First-principles data

Compound  Symmetry  System  Theory  Result
trigonal VMo$_3$N$_4$  P$\bar{3}$m1  -  r²SCAN  density of states within about 0.2 eV of the Fermi energy 0.398 states/eV per atom
trigonal Cu$_2$AsCl  P3m1  +2% (0001) biaxial strain  SCAN  density of states within about 0.2 eV of the Fermi energy 0.387 states/eV per atom; mean Fermi speed 4.842 10⁵ m/s